First-principles data

At the DFT (r2SCAN) level, SrGe2 (R-3m, no. 166) shows a formation enthalpy of -0.56 eV/atom.
According to r2SCAN+rVV10, C12H13NOS (P21, no. 4) has an electron band mass of 11.00 m_0.
According to DFT (r2SCAN), CrRhAs2 (Pmn21, no. 31) (remark: metallic, and in good metals electrons carry most of the heat) has a bulk/shear modulus ratio of 1.99, a longitudinal sound velocity of 5.22 km s⁻¹, a shear-wave speed c_s of 2.86 km s⁻¹, an average speed of sound of 3.19 km s⁻¹, a Debye temperature T_D of 379 K and a glass limit of κ_lat of 0.97 W m⁻¹ K⁻¹.
At the r2SCAN+U level, LaCr(PO4)2 (P-3) shows a saturation magnetic polarisation J_s of 0.24 T.
According to DFT (r2SCAN), CaAl2TiO6 (C2/c, no. 15) has a valence-band separation E_v1 − E_v2 of 0.00 eV.
According to r2SCAN+rVV10 shifted to the HSE06 gap, C6H14N2 (P21/c, no. 14) has a n(0) of 1.62, a high-frequency dielectric constant of 2.62, a 589 nm refractive index of 1.63, a birefringence in the long-wavelength limit of 0.039, a birefringence (λ = 589 nm) of 0.048 and an Abbe no. of 52.
At the DFT (r2SCAN) level, Fe2Co (P-3m1, no. 164) shows a mean atomic volume of 11.4 Å^3/atom.
At the r2SCAN+U+rVV10 level, Tl3WBr8 (Cmc21, no. 36) shows a W local moment of 1.28 μB.